- NaN3 (R-3m), (10-10) surface, 6.3 Å film: DFT (PBEsol) surface energy 0.34 J/m2
- Pt3Cu2 (P4/m), (110) surface, 12.9 Å film: HSE06 hybrid DFT work function 4.90 eV
- Ba$_2$Pd$_3$Ga$_4$Sn (C222, no. 21), neutral gallium vacancy defect (v$_{\mathrm{Ga}}$) (site 1 of 3), 30-atom cell: DFT (PBEsol) density of states within about 0.4 eV of the Fermi level 0.510 states/eV per atom
- 1T-NbS$_2$, vanadium-for-niobium substitution, 1 in 9: r2SCAN+D3(BJ) (remark: doubtful) net spin moment of the cell 2.191 μB
- Cu3Au-type PdCu$_3$, yttrium-for-palladium substitution (Y$_{\mathrm{Pd}}$), 1 in 8: r2SCAN meta-GGA density of states within about 0.4 eV of the Fermi level 0.336 states/eV per atom
- W$_2$Mo$_2$Ir$_3$Pt (Pmm2, no. 25), neutral tungsten vacancy defect (v$_{\mathrm{W}}$), 32-atom cell, from the pure elements: SevenNet-l3i5 (machine-learned potential) formation energy 1.70 eV
- CoFe (Pm$\bar{3}$m, no. 221), (110) surface plane, 5.9 Å film: DFT (PBEsol) surface energy 2.64 J/m2
- Pd$_2$NiTe$_2$ (Ibam, no. 72), (010) surface plane, 11.3 Å film: MACE-MPA-0 (machine-learned potential) surface energy 0.18 J/m2
- Mg$_3$Rh$_3$In (R$\bar{3}$m, no. 166): HSE12s density of states within about 0.4 eV of the Fermi level 0.221 states/eV per atom, shear modulus (Hill average) 65.39 GPa, Young's modulus (Hill average) 165.0 GPa, elastic constant C11 212.9 GPa, elastic constant C12 79.47 GPa, elastic constant C13 70.26 GPa
- In8As7Sb (R3), Si substituting for As (site 3 of 3), 1 in 14: HSE06 hybrid DFT calculated gap between filled and empty levels 0.000 eV
- Sr$_2$FeTaO$_6$, (010) film, about 11 Å thick, with Se for the outermost O: HISS (remark: doubtful: the result may owe much to the strain of another method's geometry) magnetic moment 0.40 μB/atom
- Lu$_2$Si$_2$O$_7$ (P2$_1$/c, no. 14): SevenNet-l3i5 (machine-learned potential) lowest optical phonon at the zone centre (negative if imaginary) 56.43 cm⁻¹